{"formula": "LiPTeO6", "sg": "Imma", "xc": "r²SCAN+D3(BJ)-ATM", "V/N [Å^3/atom]": 11.4}
{"formula": "Hf3ZrO8", "sg": "Amm2", "case": "-0.75% biaxial strain in the (010) plane", "xc": "PBEsol", "V/N [Å^3/atom]": 10.8}
{"formula": "HfGeO4", "sg": "Cmmm, orthorhombic", "case": "sheared by +3.6% between the [001] and [100] axes", "xc": "GW (G0W0@PBE)", "theoretical minimum direct band gap [eV]": 3.255}
{"formula": "ZrW2N3", "sg": "I4/mmm", "xc": "r²SCAN+D3(BJ)+SOC", "remark": "doubtful: it includes the strain energy of another functional's geometry", "formation energy from the elements [eV per atom]": -0.53}